melt-quenched amorphous InGaZnO₄ (quench rate 3 K/ps), O atom (bonded to 1 In, 1 Ga and 2 Zn; 3.78 Å from the defect) at an O vacancy holding one H (charge -1; as H on metal; the missing O was bonded to 1 In, 1 Ga and 2 Zn; nearest metals Ga at 1.7 Å, Zn at 1.9 Å, In at 2.4 Å, Zn at 2.5 Å and Ga at 3.5 Å) by r²SCAN (remark: such values missed their lab check; a learned potential made the glass; it may ionize in a larger cell; metals trap two of the electrons, and in HSE06 such forms are almost never as stable as charge +1) → quadrupole coupling C_Q of ¹⁷O 2.41 MHz, field-gradient asymmetry η 0.80